First-principles data

When the reaction O-H* + HfCpCl3 → O-HfCl3* + CpH (HfCpCl3 = trichloro(cyclopentadienyl)hafnium) on amorphous SiO2 with 4.1 OH per nm² (1.45 nm² cell, gas at 10 Pa) is calculated with transition-state theory on ωB97M-V//r²SCAN+rVV10 (remark: r2SCAN+rVV10 missed its lab check on sticking probabilities; one patch of a glass that a learned potential made; the adsorbed and transition states count from slightly different forms of the surface; the reference surface relaxed to a lower form; the slab has a lower form; with estimated vibrations), the log10 k$_{fwd}$ (k$_{fwd}$ in s⁻¹, adsorbed reactant) at 250 °C is 0.0. When the reaction N-H* + HfCp2Cl2 → N-Hf(C5H5)Cl2* + CpH (HfCp2Cl2 = dichlorobis(cyclopentadienyl)hafnium) on non-crystalline Si$_{3}$N$_{4}$ with 4.3 surface NH$_{2}$ and 4.3 surface NH per square nanometer (lateral cell area 1.16 nm², under 10 Pa of gas) is calculated with transition-state theory on rev-vdW-DF2//r²SCAN+rVV10 (remark: this method missed its lab check on sticking probabilities; a higher saddle may lie on the way; its edge-sharing tetrahedra may be unusually reactive; one patch of a glass that a learned potential made; the adsorbed and transition states count from slightly different forms of the surface; the slab has a lower form; with estimated vibrations), the log10 k$_{fwd}$ (k$_{fwd}$ in s⁻¹, adsorbed reactant) at 250 °C is -4.1. When the reaction Mo(C6H6)2 → Mo(C6H6)* + C6H6 at a full inhibitor layer of acetylacetone (enol) (bound by Hacac + OH* → C5H7O2* + H2O; 3.6 per nm²) on a-Al$_{2}$O$_{3}$ with a surface OH coverage of 7.2 per nm² (lateral cell area 1.11 nm², under 10 Pa of gas) is calculated with transition-state theory on rev-vdW-DF2//r²SCAN+rVV10 (remark: not checked against measurements; a higher saddle may lie on the way; from a constrained structure, not a true saddle; one patch of a glass that a learned potential made; the slab has a lower form; with estimated vibrations), the log10 k$_{fwd}$ (k$_{fwd}$ in s⁻¹, adsorbed reactant) at 250 °C is -31.7.